Computed values

gaseous ZrCl2(NH2), name: amidodichlorozirconium / G0W0@ωB97X-D3(BJ)//ωB97X-D3(BJ) (remark: not checked against measurements) / electron binding energy of occupied level 1, numbered downward from the highest with degenerate levels taken together 7.3 eV / electron binding energy of occupied level 2, numbered downward from the highest with degenerate levels taken together 10.7 eV / electron binding energy of occupied level 3, numbered downward from the highest with degenerate levels taken together 11.9 eV / electron binding energy of occupied level 4, numbered downward from the highest with degenerate levels taken together 12.1 eV / electron binding energy of occupied level 5, numbered downward from the highest with degenerate levels taken together 12.5 eV / electron binding energy of occupied level 6, numbered downward from the highest with degenerate levels taken together 13.1 eV
WSi2, step along [3-31] on the (110) surface, C11b structure, unreconstructed, one layer high, from the vicinal (5 4 -3) surface with terraces 10.2 Å wide / RPBE on rescaled PBEsol geometries (remark: rough, as it depends on the slab's thickness; such dipoles came out smaller than the few measured ones) / step dipole moment per repeat unit (positive when it reduces the work function) -0.014 D
initially bare Cu(111), then modified (added S: 13.7 per nm²), recoil ejection of S from the surface, kick along the outward normal to the S atom, which has 4 S-Cu bonds to the surface and is outermost, 0.66 nm² cell at 0 K / RPBE on r2SCAN geometries (remark: the same calculation in r2SCAN missed its lab check on differences between elements' cohesive energies) / unrelaxed removal energy of neutral S (all atoms fixed) 5.82 eV
Ta-terminated θ-TaN(0001) slab, bare, etch step CF4(g) → CF3 (on 3 Ta) + F (on 3 Ta) (CF4 breaking its C-F bond), 0.89 nm² slab cell / r2SCAN+rVV10 (remark: a structure isn't fully relaxed; the surface is metastable, as it has a lower form) / net Bader charge on the reacting Ta atom at the saddle point 0.87 e / net Bader charge on the reacting C atom at the saddle point 2.42 e / net Bader charge on the reacting F atom at the saddle point -0.71 e